InGaSTe, sheet / PET-OMAD-S (machine-learned potential) / average two-dimensional elastic modulus E_2D 51.55 N/m
plumbous bromide, sheet / PBEsol / average two-dimensional elastic modulus E_2D 14.06 N/m
InGaSe2, sheet / r2SCAN+D4 / average two-dimensional elastic modulus E_2D 64.02 N/m
Al6Te3SeS2, sheet / r2SCAN / average two-dimensional elastic modulus E_2D 70.99 N/m
B3PN2, sheet / LDA / average two-dimensional elastic modulus E_2D 213.1 N/m
gallium monoselenide, sheet / PBEsol / average two-dimensional elastic modulus E_2D 71.83 N/m
ordered Ta0.75Nb0.25S2, sheet / PBEsol / average two-dimensional elastic modulus E_2D 99.50 N/m
In3Ga3Se2STe3, sheet / PBEsol / average two-dimensional elastic modulus E_2D 50.76 N/m
Hf3S3TeSe2, sheet / CHGNet 0.3.0 (machine-learned potential) / average two-dimensional elastic modulus E_2D 29.20 N/m
zirconium trisulphide, sheet / PET-OMat-S (machine-learned potential) / average two-dimensional elastic modulus E_2D 79.90 N/m
B2PN, sheet / PBE / average two-dimensional elastic modulus E_2D 175.0 N/m
boron nitride, sheet / PET-MAD-S 1.6 (machine-learned potential) / average two-dimensional elastic modulus E_2D 246.7 N/m
AlN, sheet / r2SCAN / average two-dimensional elastic modulus E_2D 122.7 N/m
VCrCl6 (vanadium chromium chloride), sheet / SevenNet-l3i5 (machine-learned potential) / average two-dimensional elastic modulus E_2D 26.73 N/m
moly disulfide, sheet / PET-MAD-S 1.6 (machine-learned potential) / average two-dimensional elastic modulus E_2D 126.4 N/m
Ga2SeS, sheet / PBE / average two-dimensional elastic modulus E_2D 70.66 N/m
VCrO2Cl2, sheet / r2SCAN+rVV10 / average two-dimensional elastic modulus E_2D 135.2 N/m / largest atomic spin magnetic moment 2.441 μB
chromic chloride, sheet / PBEsol / average two-dimensional elastic modulus E_2D 35.71 N/m / largest atomic spin magnetic moment 2.836 μB
indium(II) selenide, sheet / SevenNet-l3i5 (machine-learned potential) / average two-dimensional elastic modulus E_2D 39.49 N/m
HfTaSe4 (hafnium tantalum selenide), sheet / PBE / average two-dimensional elastic modulus E_2D 72.50 N/m
HAlSO, sheet / r2SCAN+D3(BJ)-ATM / average two-dimensional elastic modulus E_2D 158.3 N/m
ordered Si0.25Ge0.75C, sheet / PBE / average two-dimensional elastic modulus E_2D 145.9 N/m
B4PN3, sheet / PBE / average two-dimensional elastic modulus E_2D 209.6 N/m
Mo3Se5S, sheet / PBE / average two-dimensional elastic modulus E_2D 106.6 N/m
indium(II) telluride, sheet / SevenNet-0 (machine-learned potential) / average two-dimensional elastic modulus E_2D 27.78 N/m
Ga6TeS2Se3, sheet / PET-OMAD-S (machine-learned potential) / average two-dimensional elastic modulus E_2D 65.94 N/m
Si5C3, sheet / r2SCAN / average two-dimensional elastic modulus E_2D 133.9 N/m
In6TeSe3S2, sheet / PBEsol / average two-dimensional elastic modulus E_2D 50.08 N/m
B3P2N, sheet / PBEsol / average two-dimensional elastic modulus E_2D 163.6 N/m
BiSbTe3, sheet / PBEsol / average two-dimensional elastic modulus E_2D 55.02 N/m
WTe2, sheet / PET-OMAD-S+D3(BJ) (machine-learned potential) / average two-dimensional elastic modulus E_2D 101.9 N/m
ordered In0.5Ga0.5Te, sheet / PBEsol / average two-dimensional elastic modulus E_2D 49.03 N/m